First-principles data

Crystal	Symmetry	Case	Theory	Remark	Result
Mg3PdIn	C2/m, No. 12	-	SevenNet-l3i5 (machine-learned potential)	-	compression modulus 44 GPa
GaAsO4	C2221	(110) surface, 5.0 Å film	LAK	doubtful: it includes the strain energy of another functional's geometry	surface energy γ 0.6 J/m^2
RbCrCl3(100) surface	C2/c, No. 15	12.0-Å-thick slab	MACE-MPA-0 (machine-learned potential)	not the ground state	surface energy γ 0.1 J/m^2
HfTiMoSi6	P2, No. 3	neutral silicon antisite on the titanium site (SiTi), 36 atoms per supercell	BEEF-vdW	-	density of electronic states g(E) within roughly 0.4 eV on either side of the Fermi level 0.327 states/eV per atom
MgZn2Se2Te	Imm2, No. 44	-	r2SCAN meta-GGA	-	calculated band-gap energy 1.8 eV
FrPbF3	R3c, No. 161	tin atom occupying a lead lattice site (SnPb), 1 of 6 replaced	r2SCAN meta-GGA	doubtful: the cell isn't fully relaxed	substitution energy E_sub 0.5 eV
TaNb3AsP3	Cm	Ge substituting for P (site 5 of 6), 1 in 12	MACE-MPA-0 (machine-learned potential)	-	substitution energy E_sub 1.4 eV
KMnF2Cl2	C2/m	neutral K vacancy, 24-atom cell	PBEsol+DMFT	not the ground state	highest long-lived on-site d-electron moment in the paramagnetic (PM) phase 3.889 μB; maximum instantaneous local moment of a d shell 3.968 μB
Sc2TiRh5B2	P4/mbm	P substituting for B, 1 in 8	MS-B86bl	doubtful: it includes the strain energy of another functional's geometry	substitution energy E_sub -0.1 eV
Zr5Sb4	P63/mcm, No. 193	hafnium atom occupying a zirconium lattice site (HfZr) (7-fold site), 5% Hf substitution	r2SCAN meta-GGA	-	density of electronic states g(E) within roughly 0.4 eV on either side of the Fermi level 0.556 states/eV per atom
Bi2Se2Te	-	nanosheet	DFT-LDA	doubtful	IP 5.7 eV
ZrTiSi4	P-1	(010) surface, 15.1 Å film	r2SCAN meta-GGA	-	work function Φ 3.8 eV